Simulation summary

Compound & Case & Functional & Remark & Core-level Co 2p3/2 binding-energy shift (relative to the substrate's own line) [eV] \\
\hline
uncovered (111) face of CoSi$_2$ with a terminal silicon–cobalt–silicon trilayer & surface Co atom (bonded to 7 Si, and to S of the adsorbate; 0.4 Å below the adsorbate-free surface's top heavy atom) beside reacted SF4 (split into FS (on Co and Si) and 3 × F (on Si)), coverage 0.91 per nm² & RPBE ΔSCF on r2SCAN+rVV10 geometries & its lab check passed, but had no case like this; other products may be lower & 0.12 \\
uncovered (0001) face of cobalt & surface Co atom (bonded to 9 Co, and to Cl and Hf of the adsorbate; 0.1 Å above the adsorbate-free surface's top heavy atom) beside the adsorbed product of the step HfCl4 → HfCl3* + Cl*, coverage 1.19 per nm² & RPBE ΔSCF on r2SCAN+rVV10 geometries & its lab check passed, but had no case like this; the product may have lower forms; about the mean of a spin-split line & -0.17 \\